Computed values

Within r2SCAN, rhombohedral Ni3Pt2 (R-3m, No. 166) (remark: without LO-TO splitting) is found to have a top zone-centre optical mode of 272 cm⁻¹.